Simulation summary

crystal, case, theory, remark, "W 4f7/2 binding energy (referenced to the Fermi level, calibrated to one measured line) [eV]", EB(W 4f7/2) − EB(substrate W 4f7/2) [eV], "W 4f7/2 XPS shift due to initial-state effects, measured from the substrate's own peak [eV]", relaxation contribution to the W 4f7/2 chemical shift with respect to the substrate peak [eV]
clean (110) surface of tungsten, "surface W atom (bonded to 10 W, and to Cl and Zr of the adsorbate; 0.1 Å above the adsorbate-free surface's top heavy atom; one of 4 alike) beside intact adsorbed ZrCl4, θ = 0.88 nm⁻²", r2SCAN ΔSCF on r2SCAN+rVV10 geometries, "its lab check passed, but had no case like this; partly dissociated, with a bond stretched by over 18%", 31.24, -0.15, -0.02, -0.13